Simulation summary

(100)-oriented ordered GaSb0.75As0.25 surface [P-43m], a half-occupied layer of SbAs termination above 2 Ga, from the bulk band edges
functional: HSE06
conduction band minimum below the vacuum level: 4.4 eV

CaRuO4 [Pbcn], (001) surface, ending in O over O and CaRu, from the bulk band edges
functional: r2SCAN
conduction band minimum below the vacuum level: 5.5 eV

(001)-oriented layered perovskite BaLa2In2O7 surface, Ba2O2 termination above O, from the bulk band edges
functional: HSE06
conduction band minimum below the vacuum level: 0.3 eV

(11-20)-oriented wurtzite GaAs surface, GaAs termination above GaAs, from the bulk band edges
functional: r2SCAN
conduction band minimum below the vacuum level: 4.0 eV
measured: GaAs (zincblende, F-43m): electron affinity 4.1 eV (300 K)

Sr3P4 [Fdd2], (010) surface, ending in SrP over SrP2, from the bulk band edges
functional: HSE06
conduction band minimum below the vacuum level: 2.2 eV

Ba3Fe2O5Te [P4/mmm], (001) surface, ending in half a plane of Te over Ba, from the bulk band edges
functional: r2SCAN
conduction band minimum below the vacuum level: 5.2 eV

Ca3SnS4 [P4/mmm], (001) surface, ending in CaS over CaS and CaS, from the bulk band edges
functional: r2SCAN
conduction band minimum below the vacuum level: 2.4 eV

(101)-oriented ordered GaSb0.5P0.5 surface [I-42d], Ga termination above P, from the bulk band edges
functional: r2SCAN
conduction band minimum below the vacuum level: 4.0 eV

(10-10)-oriented Sr3Ga3SbSi2O14 surface [P321], O termination above Sr, from the bulk band edges
functional: r2SCAN
conduction band minimum below the vacuum level: 3.1 eV

(110)-oriented BaAuSeF surface [Cmme], a half-occupied layer of Au termination above BaSeF, from the bulk band edges
functional: r2SCAN
conduction band minimum below the vacuum level: 2.2 eV

(110)-oriented Mg2CdZnS4 surface [I-42m], CdZnS2 termination above S, from the bulk band edges
functional: r2SCAN
conduction band minimum below the vacuum level: 3.9 eV

(011)-oriented BaIn2Te2S2 surface [Cccm], Te termination above S, from the bulk band edges
functional: HSE06
conduction band minimum below the vacuum level: 3.7 eV